Task: estimate the transition-state theory on optB88-vdW//r2SCAN+rVV10 (no better than guessing on published processes) result for the initial uptake of MoCl5 after the inhibitor butylphosphonic acid (100 Pa; a layer with a one-molecule gap in each cell wherever it stays, which leaves SiOCH with none) on bare Mo(110) versus methylated amorphous SiO2 (a model of SiOCH), with 2.8 Si-CH3 and 1.4 OH per nm² (precursor gas at 10 Pa) (remark: r2SCAN+rVV10 missed its lab check on sticking probabilities; first steps on ideal surfaces, not a film's selectivity; one patch of a glass that a learned potential made; the slab may have a lower form; this approach missed its lab check on selectivity).
Answer: log10[uptake rate on Mo(110) / uptake rate on SiOCH] at 250 °C 2.3